{"formula": "MgBe₄Se₂S₃", "sg": "P3m1, no. 156", "xc": "derived from a search for surface states (r2SCAN+rVV10)", "semilocal Eg(surface)/Eg(bulk) [%]": 90}
{"formula": "yttrium uranium nitride Y₂UN₃", "sg": "Immm, no. 71", "xc": "DFT (r2SCAN)", "D_calc [g/cm³]": 8.64, "signed distance to the hull of all other phases (positive above) [meV/atom]": 13, "atomization energy per atom [eV per atom]": 6.50, "DOS at EF [per eV per atom]": 0.32}
{"formula": "Pt-In compound Pt₃In₅", "sg": "C2/m, no. 12", "xc": "DFT (r2SCAN)", "D_calc [g/cm³]": 11.58, "signed distance to the hull of all other phases (positive above) [meV/atom]": 34, "atomization energy per atom [eV per atom]": 4.21, "DOS at EF [per eV per atom]": 0.31}
{"formula": "silver copper iodide AgCu₃I₄", "sg": "P4̄3m, no. 215", "case": "(110) surface", "xc": "DFT (r2SCAN)", "specific surface energy [J/m2]": 0.10}